Simulation summary

CH₃CH(CH₂)NCCH₃ adsorbate on the Co/Si-terminated CoSi₂(110) facet by rev-vdW-DF2 → shortest bond from adsorbate C to surface Si 1.94 Å, shortest bond from adsorbate N to surface Si 1.83 Å, shortest bond from adsorbate C to surface Co 1.88 Å, longest C-C bond length within the adsorbate 1.53 Å, longest C-N bond length within the adsorbate 1.47 Å
C₂H₂ on Si-precovered (15.6 nm⁻²), Si-terminated NiSi₂(111), 1.15 nm² cell by rev-vdW-DF2 (remark: the surface itself rearranges; the layer rearranges into a lower form than its reference) → shortest bond from adsorbate C to surface Si 1.89 Å, C-H bond length within the adsorbate 1.10 Å, C-C bond length within the adsorbate 1.36 Å